Simulation summary

SrOs₂O₆ in P3̄1m, (101̄1) facet, film thickness 10.2 Å; HISS+SOC (remark: doubtful: it includes the strain energy of another functional's geometry); surface energy γ 0.4 J/m2
Cu₃Si in Pm3̄m, (111) facet, film thickness 6.2 Å; PET-MAD-S 1.6 (machine-learned potential); surface energy γ 1.2 J/m2
Ti5Cr in Cmmm, (100) surface, 6.7 Å film; MACE-MPA-0 (machine-learned potential); surface energy γ 1.7 J/m2
SrAu₂Sn₂ in P4/nmm, (100) facet, film thickness 4.6 Å; PBEsol; surface energy γ 0.7 J/m2
Ir3Zn in Imm2, (100) surface, 6.8 Å film; PBEsol; surface energy γ 2.9 J/m2
Ga₂V₂O₇ in C2/m, (110) facet, film thickness 4.9 Å; r2SCAN+rVV10; surface energy γ 1.1 J/m2
corundum-type V2O3 in R-3c, (11-20) surface, 4.8 Å film; HSE06 (remark: doubtful: it includes the strain energy of another functional's geometry); surface energy γ 1.6 J/m2
ZrInAl₂ in I4̄m2, (100) facet, film thickness 6.0 Å; HSE06 (remark: doubtful: it includes the strain energy of another functional's geometry); surface energy γ 1.7 J/m2
GaAl₃N₂P₂ in P3m1, (112̄0) facet, film thickness 3.5 Å; PBEsol; surface energy γ 0.5 J/m2
LaYAsSb in R3m, (112̄0) facet, film thickness 6.5 Å; PET-OMat-S (machine-learned potential); surface energy γ 1.0 J/m2
CsC8 in P6/mmm, (10-10) surface, 17.2 Å film; PET-OMat-S (machine-learned potential); surface energy γ 2.3 J/m2
Pd₂Au₂Al in I4/mmm, (101) facet, film thickness 8.6 Å; r²SCAN; surface energy γ 1.5 J/m2
MnFe₃CoNi in P4mm, (110) facet, film thickness 5.2 Å; PBEsol (remark: doubtful: the run may have ended in a false, metastable or unconverged electronic or spin state); surface energy γ 3.0 J/m2
Pt2AuAg8 in C2/m, (100) surface, 7.0 Å film; PBEsol; surface energy γ 1.7 J/m2
Mg₃Au₂Ag₂ in R3̄m, (112̄0) facet, film thickness 9.2 Å; r²SCAN; surface energy γ 0.9 J/m2
Ti₇Rh in Immm, (100) facet, film thickness 7.7 Å; HISS (remark: doubtful: it includes the strain energy of another functional's geometry); surface energy γ 2.2 J/m2
IrRh in Pmmn, (100) facet, film thickness 12.1 Å; MS0 (remark: doubtful: it includes the strain energy of another functional's geometry); surface energy γ 3.2 J/m2
Bi4S5Se in C2/m, (010) surface, 6.1 Å film; PBEsol+D3 (remark: doubtful: it includes the strain energy of another functional's geometry); surface energy γ 0.5 J/m2
RbAgHgSe2 in C2/m, (010) surface, 4.4 Å film; PBEsol; surface energy γ 0.2 J/m2
RbKS in Pnma, (100) surface, 12.2 Å film; PBEsol; surface energy γ 0.3 J/m2
CuPtSb in F4̄3m, (110) facet, film thickness 10.7 Å; PET-OMAD-S (machine-learned potential); surface energy γ 1.0 J/m2
Ba₄PbAt₄ in C2/m, (110) facet, film thickness 9.6 Å; r²SCAN; surface energy γ 0.4 J/m2
La₄GeP₂ in Cmcm, (110) facet, film thickness 8.1 Å; HSEsol (remark: doubtful: it includes the strain energy of another functional's geometry); surface energy γ 1.1 J/m2
Ba₂Cu₃BiO₆ in P4/mmm, (101) facet, film thickness 7.3 Å; MACE-MPA-0 (machine-learned potential); surface energy γ 0.6 J/m2
Mn₂Rh₃Sb in P3̄m1, (101̄0) facet, film thickness 15.0 Å; r²SCAN (remark: doubtful: it includes the strain energy of another functional's geometry); surface energy γ 1.8 J/m2
LiMgPtSb in F4̄3m, (110) facet, film thickness 4.6 Å; r²SCAN; surface energy γ 0.7 J/m2
KScSeTe in R3m, (112̄0) facet, film thickness 6.1 Å; HSE06; surface energy γ 0.5 J/m2
ScMnPt₂ in I4/mmm, (100) facet, film thickness 6.1 Å; vdW-DF (remark: doubtful: it includes the strain energy of another functional's geometry); surface energy γ 1.5 J/m2
GaAl₅ in P3̄m1, (101̄0) facet, film thickness 9.9 Å; PBEsol; surface energy γ 1.0 J/m2
BeHg₃Te₄ in I4̄2m, (100) facet, film thickness 15.7 Å; PBEsol (remark: doubtful: the cells may differ in a second way, such as a distortion that only some of them made, so their differences needn't come from the stated change); surface energy γ 0.5 J/m2
BaMoSbO₆ in P312, (112̄0) facet, film thickness 10.8 Å; PBEsol; surface energy γ 0.5 J/m2
NbAu₂Ag in P4/mmm, (110) facet, film thickness 4.1 Å; r²SCAN; surface energy γ 1.4 J/m2